{"compound": "chalcopyrite ZnGeP2", "system": "substitutional bismuth impurity at the germanium site (Bi_{Ge}), 1/16 substitution", "method": "r2SCAN", "remark": "doubtful", "energy of substitution [eV]": 2.13}
{"compound": "monoclinic In2AlN2P", "space_group": "Pm", "system": "substitutional silicon impurity at the phosphorus site (Si_{P}) (next to 4 In), 1/4 substitution", "method": "LDA", "remark": "doubtful: it includes the strain energy of another functional's geometry", "energy of substitution [eV]": 1.45}
{"compound": "tetragonal Rb2TeO2F4", "space_group": "I4/m", "system": "substitutional barium impurity at the rubidium site (Ba_{Rb}), 1/8 substitution", "method": "MACE-MPA-0 (machine-learned potential)", "energy of substitution [eV]": -2.90}
{"compound": "Pd5Au2Cu", "space_group": "Pbam", "system": "Ni substituting for Pd (site 3 of 3), 1 in 20", "method": "SevenNet-0 (machine-learned potential)", "energy of substitution [eV]": 0.27}
{"compound": "monoclinic Zn2SeTe", "space_group": "Cm", "system": "substitutional sulfur impurity at the tellurium site (S_{Te}) (site 2 of 3), 1/9 substitution", "method": "BLYP", "remark": "doubtful: it includes the strain energy of another functional's geometry", "energy of substitution [eV]": -0.62}
{"compound": "cubic Zr6AuGa", "space_group": "Pm-3", "system": "substitutional zinc impurity at the gallium site (Zn_{Ga}), 1/4 substitution", "method": "r²SCAN+SOC", "energy of substitution [eV]": 0.94}
{"compound": "body-centered cubic V", "system": "substitutional zirconium (Zr_{V}), 1/32 substitution", "method": "PBEsol", "energy of substitution [eV]": 0.90}
{"compound": "cubic Ca6Ag16N", "space_group": "Im-3m", "system": "substitutional hafnium impurity at the calcium site (Hf_{Ca}), 1/12 substitution", "method": "MS0", "remark": "doubtful: it includes the strain energy of another functional's geometry", "energy of substitution [eV]": 0.94}
{"compound": "mcbirneyite (Cu₃V₂O₈)", "system": "B-on-Cu substitution (5-fold site), 1/6 substitution", "method": "PBEsol", "remark": "doubtful", "energy of substitution [eV]": -3.65}
{"compound": "C40 WSi2", "system": "substitutional gold impurity at the tungsten site (Au_{W}), 1/9 substitution", "method": "rev-vdW-DF2", "remark": "doubtful: it includes the strain energy of another functional's geometry", "energy of substitution [eV]": 3.80}
{"compound": "Ni2GeO4", "space_group": "Fd-3m", "system": "In substituting for Ni, 1 in 8", "method": "r²SCAN+rVV10", "remark": "doubtful: it includes the strain energy of another functional's geometry", "energy of substitution [eV]": 0.82}
{"compound": "triclinic Ga8P5As3", "space_group": "P1", "system": "substitutional germanium impurity at the arsenic site (Ge_{As}) (site 3 of 3), 1/6 substitution", "method": "PET-OMat-S (machine-learned potential)", "energy of substitution [eV]": 1.06}
{"compound": "BaCaPtAl", "space_group": "R3m", "system": "Sr substituting for Ba, 1 in 7", "method": "AM05", "remark": "doubtful: it includes the strain energy of another functional's geometry", "energy of substitution [eV]": -0.16}
{"compound": "B2 VRu", "space_group": "Pm-3m", "system": "Cr substituting for V, 1 in 16", "method": "PET-OMat-S (machine-learned potential)", "energy of substitution [eV]": 0.51}
{"compound": "cubic Mg2NiCu", "space_group": "Fm-3m", "system": "substitutional iridium impurity at the copper site (Ir_{Cu}), 1/8 substitution", "method": "r2SCAN", "energy of substitution [eV]": -0.80}
{"compound": "rhombohedral KIBr2", "space_group": "R-3m", "system": "substitutional selenium impurity at the bromine site (Se_{Br}), 1/14 substitution", "method": "LDA", "remark": "doubtful: it includes the strain energy of another functional's geometry", "energy of substitution [eV]": 2.06}
{"compound": "RbNbOBr4", "space_group": "C2", "system": "K substituting for Rb, 1 in 4", "method": "HSE06+D3(BJ)", "energy of substitution [eV]": 0.08}
{"compound": "wolframite-type MgWO4", "space_group": "P2/c", "system": "Lu substituting for W, 1 in 8", "method": "LDA", "remark": "doubtful: it includes the strain energy of another functional's geometry", "energy of substitution [eV]": 4.80}
{"compound": "C15 NbCr2", "space_group": "Fd-3m", "system": "Mg substituting for Nb, 1 in 8", "method": "r²SCAN+rVV10", "energy of substitution [eV]": 0.94}
{"compound": "CsK2Sb", "space_group": "Fm-3m", "system": "Na substituting for Cs, 1 in 8", "method": "r2SCAN", "energy of substitution [eV]": 0.58}
{"compound": "hexagonal Hf4AuGeN2", "space_group": "P-6m2", "system": "substitutional arsenic impurity at the gold site (As_{Au}), 1/4 substitution", "method": "LDA", "remark": "doubtful: it includes the strain energy of another functional's geometry", "energy of substitution [eV]": -0.29}
{"compound": "tetragonal AgIn3P2Te2", "space_group": "P-4m2", "system": "substitutional silicon impurity at the phosphorus site (Si_{P}), 1/8 substitution", "method": "r²SCAN+SOC", "remark": "doubtful: it includes the strain energy of another functional's geometry", "energy of substitution [eV]": 1.27}
{"compound": "monoclinic CsAgTeS3", "space_group": "P2_1/c", "system": "substitutional lead impurity at the silver site (Pb_{Ag}), 1/4 substitution", "method": "r²SCAN+rVV10", "remark": "doubtful", "energy of substitution [eV]": 0.60}
{"compound": "rhombohedral Hf2InN", "space_group": "R-3m", "system": "substitutional arsenic impurity at the nitrogen site (As_{N}), 1/7 substitution", "method": "LDA", "remark": "doubtful: it includes the strain energy of another functional's geometry", "energy of substitution [eV]": 4.84}
{"compound": "CrB-type NiB", "system": "substitutional phosphorus impurity at the boron site (P_{B}), 1/12 substitution", "method": "LDA", "remark": "doubtful: it includes the strain energy of another functional's geometry", "energy of substitution [eV]": 1.66}
{"compound": "β-Y2Si2O7", "system": "substitutional lead impurity at the silicon site (Pb_{Si}), 1/6 substitution", "method": "r²SCAN+rVV10", "energy of substitution [eV]": 8.17}
{"compound": "hexagonal MgMoN2", "space_group": "P6_3/mmc", "system": "substitutional lutetium impurity at the magnesium site (Lu_{Mg}), 1/8 substitution", "method": "PBEsol", "energy of substitution [eV]": 0.19}
{"compound": "wurtzite-stannite Cu2CdGeS4", "system": "substitutional bromine impurity at the sulfur site (Br_{S}) (site 2 of 3), 1/16 substitution", "method": "optPBE-vdW", "remark": "doubtful: it includes the strain energy of another functional's geometry", "energy of substitution [eV]": 0.75}
{"compound": "zincblende GaSb", "space_group": "F-43m", "system": "substitutional tellurium impurity at the gallium site (Te_{Ga}), 1/16 substitution", "method": "r²SCAN+rVV10", "remark": "doubtful", "energy of substitution [eV]": 2.62}
{"compound": "Fe5Al8", "space_group": "I-43m", "system": "Co substituting for Fe (12-fold site), 1 in 10", "method": "HSE06", "remark": "doubtful: it includes the strain energy of another functional's geometry", "energy of substitution [eV]": -0.45}
{"compound": "rhombohedral TiNbC", "space_group": "R3m", "system": "substitutional silicon impurity at the carbon site (Si_{C}) (site 2 of 2), 1/8 substitution", "method": "r2SCAN", "energy of substitution [eV]": 3.08}
{"compound": "monoclinic MgCd2Hg2Te5", "space_group": "Cm", "system": "substitutional gold impurity at the mercury site (Au_{Hg}) (site 1 of 2), 1/6 substitution", "method": "PBEsol", "energy of substitution [eV]": 0.80}